Computed values

Crystal, Symmetry, System, Method, net magnetization [μB/atom], lab value
DyAl, Pm-3m, -, r2SCAN, 2.42, -
Mn-Ga compound Mn2Ga, Fmmm, -, HISS, 2.63, "Mn2Ga (D022, I4/mmm): saturation moment per atom 0.47 μB"
scandium vanadium oxide (Sc2V3O8), C2/m, "(100) face, 5.0 Å film", r²SCAN+rVV10, 0.38, -
UOS, P4/nmm, -, LDA+U, 0.67, -